Computed values

Formula, Symmetry, System, expt., Method, Computed smallest direct gap [eV]
MgWO4, I41/amd, "(110) surface, 7.1 Å film", "bulk MgWO4 (wolframite, P2/c): band gap 4.06 eV (direct, optical absorption)", PBE0@PBE, 6.280
hexagonal WO3, P6/mmm, -, "WO3 (P21/c): smallest direct gap 3.5 eV (direct optical gap, photoelectrochemical)", PBEsol, 1.327